DFT results

An In atom (neighbours O at 2.14, 2.16, 2.22, 2.22 and 2.32 Å; H at 1.87 Å; nearest metal In at 3.17 Å; 1.87 Å from the defect) at interstitial H (charge -1; as H on metal; nearest metals In at 1.9 Å, In at 2.3 Å, In at 2.7 Å, In at 3.2 Å and Ga at 3.4 Å) in non-crystalline In-Ga oxide of metal composition In:Ga = 1:1 was studied in LAK ΔSCF on r2SCAN geometries (remark: not checked against measurements; a learned potential made the glass; usually not the lowest form at this charge; without the cell's charged background, about 0.2 eV higher per unit of positive charge), where its XPS chemical shift ΔE$_b$ of the In 3d level relative to its mean in the defect-free film equals 0.00 eV.

As_O at the (0001) I2 stacking fault in hexagonal ZnO (zinc monoxide) (space group #186) (charge state -1) was studied in r2SCAN, where its Bader charge on As at the site closest to the fault plane equals -0.89 e, its distance between arsenic and its closest atom, for As on the site nearest the fault plane equals 2.28 Å, its arsenic Bader net charge away from the fault (bulk-like site) equals -0.92 e and its nearest-neighbor distance of As far from the fault equals 2.281 Å.

The reaction Ru(C6H6)(chd) → Ru(chd)* + C6H6* (and then C6H6 leaves to the gas; Ru(C6H6)(chd) = (benzene)(1,3-cyclohexadiene)ruthenium) on bare TiN(100) slab (1.16 nm² supercell) was studied in r2SCAN+rVV10 (remark: not checked against measurements), where its ΔE$_{rxn}$ (separated reactants → adsorbed products) equals -1.86 eV, its ΔE, separated reactants → separated products equals -0.97 eV and its gaseous product desorption energy equals 0.90 eV.

Within optB88-vdW//rev-vdW-DF2, the reaction Ru(hfac)2(CO)2* + O* → Ru(CF3C(O)CC(CF3)O)(hfac)(CO)2* + OH* on Ru(0001) (hfac: hexafluoroacetylacetonate) (remark: the same calculation in rev-vdW-DF2 missed its lab check) is found to have an activation energy relative to the separately adsorbed reactants of 2.45 eV.

Within transition-state theory on RPBE//r2SCAN+rVV10, the reaction Si2H5* → SiH2* + SiH3* (decomposition of an adsorbed fragment; the group's SiH3 moves to a surface Si atom that is three or more bonds from its site, and its Si atom bonds to a surface Si atom that is bonded to its site) at neighbouring atoms of two dimers in one row (Si-Si2H5 and Si-H) on otherwise clean Si(001)-2×1 (2.36 nm² cell) (remark: r2SCAN+rVV10 missed its lab check on barriers; a bare dimer is flat rather than buckled in some state; a spin crossing wasn't calculated; an unconfirmed saddle) is found to have a log10 of the rate constant in s⁻¹ at 400 °C of 4.6, a log10 of the rate constant in s⁻¹ at 600 °C of 6.5, a log10 of the rate constant in s⁻¹ at 800 °C of 7.7 and a log10 of the rate constant in s⁻¹ at 1000 °C of 8.5.

F at the asymmetric grain boundary (Σ75, 52.2°, (3 -4 0)/(2 -11 10)) in face-centered cubic Cu (lowest-energy configuration found, 8.34 solute atoms/nm²) was studied in r2SCAN + Landauer transport (remark: this method missed its lab check on pure metals' clean boundaries; the solute changed the boundary's structure), where its increase in resistance-area product over the clean boundary equals 0.982 fΩ m², its specific resistance equals 1.18 fΩ m², its average electron reflection coefficient equals 57.9 % and its ballistic Landauer conductance per unit area equals 0.4917 ×10¹⁵ S/m².

gaseous Ni(C2H4)(CO)⁻ (doublet, anion of: carbonyl(ethylene)nickel) was studied in ωB97X-D3(BJ), where its Ni partial atomic charge (Hirshfeld) equals -0.20 e, its stockholder (Hirshfeld) charge on the coordinated ethene equals -0.41 e, its Hirshfeld partial charge on the carbonyl (CO) ligand equals -0.39 e, its Hirshfeld ρ$_s$(Ni) equals 0.06, its Hirshfeld spin population on the ethylene ligand equals 0.48 and its carbonyl ligand Hirshfeld spin population equals 0.46.

Within HSE06, interstitial B in beta-trisilicon tetranitride (at the lowest point of the migration energy curve) (remark: a rival form or path lies close; not checked against measurements) is found to have a relaxation volume for q = -1, E$_F$ at the VBM of 10.7 Å3 and an Ω$_{rel}$ for q = -1 with E$_F$ at the conduction-band minimum of 8.5 Å3.

Within r2SCAN with HSE06 band edges, Ti on C's site in 3C-SiC (space group F-43m) (remark: less sure for a partly filled d or f shell; a charge may not be stable; an unsure finite-size correction; this method missed its lab check) is found to have a (3+/2+) triple donor level above the valence band of 0.22 eV and a (3+/2+) triple donor level below the conduction band of 2.01 eV.

Within RPBE + dilute-defect thermodynamics, antisite–interstitial pair (Lu_Al + Al_i) in cubic LuAl$_2$ (space group #227) (energetically most favorable configuration among those sampled) (remark: not checked against measurements) is found to have an Arrhenius formation energy at 300 °C at exact stoichiometry of 4.48 eV, an apparent activation energy of defect formation at 300 °C for a 0.2 at.% Al excess of 5.45 eV and an apparent activation energy of defect formation at 300 °C for a 0.2 at.% Lu excess of 3.51 eV.

a Ge dangling bond (backed by three Ge) near the interface of GeO2 on Ge(001) (1.5 Å into the Ge from interface 2, total charge 0, reaction: Ge• + H2 → Ge-H + H) was studied in HISS (remark: one path at one site in one model; the released atom ends up bonded, not free; not checked against measurements), where its backward barrier equals 0.20 eV.

HCN on CN-precovered Ir(111) (6.8 CN/nm²) (surface cell area 1.03 nm²) was studied in optB88-vdW//rev-vdW-DF2 (remark: the same calculation in rev-vdW-DF2 missed its lab check on clean surfaces; the search may have missed a lower arrangement of the layer), where its adsorbate binding energy (negative = attractive) equals -1.49 eV and its ΔΔE_ads vs. clean surface (positive = weaker binding) equals -0.21 eV.